Q: What does r2SCAN+rVV10 give for F2* on hexagonal La2O3(0001) hydroxylated to 10.0 OH per nm² (coverage 0.83 per nm², reacted: split into 2 × F (on La), 1 F-F bond opened) (remark: one of several forms of this termination; the surface is metastable, as it has a lower form)?
A: The shortest F(adsorbate)-La(surface) bond length is 2.36 Å and the O-H(surf)···F hydrogen bond length (shortest, H···F) is 1.82 Å.